Crystal	Space group	Case	Theory	Remark	Result
Zr₂Nb₃Fe	R3̄m, #166	-	PBEsol	-	density of electronic states g(E) within roughly 0.4 eV on either side of the Fermi level 0.930 states/eV per atom; G_VRH 51.48 GPa; Hill-averaged Young's modulus 139.6 GPa; C11 232.1 GPa; C12 116.7 GPa; C13 134.3 GPa
BaCaBiBr	R3̄m, #166	-	r²SCAN	-	a-axis length 5.304 angstrom; c 39.28 angstrom
LiCN	Pnma	(010) surface, 9.1 Å film	HSE12	-	calculated E_gap 8.0 eV
Sr₂Sn₃O₈	C2/m, #12	(1 1 0) surface, 11.1 Å film	r²SCAN	-	E_vac − E_VBM 5.7 eV
ScCu₂O₄	I4₁/a, #88	neutral H interstitial (Hᵢ), 28-atom cell, from the pure elements	BEEF-vdW	doubtful: it includes the strain energy of another functional's geometry	E_f 0.2 eV
Ti8CoNi3	C2/m	-	EAM (force field)	-	bulk modulus B_0 118 GPa
NbPtGe	P6̄m2, #187	neutral Nb vacancy defect (Vac_Nb), 36-atom cell, from the pure elements	MS0	doubtful: it includes the strain energy of another functional's geometry	E_f 0.7 eV
In₄Ga₂P₃Sb₃	P1, #1	-	B1WC	-	calculated widest DOS gap near the Fermi level E_F 0.732 eV; calculated energy separation between the highest filled and lowest empty states 0.732 eV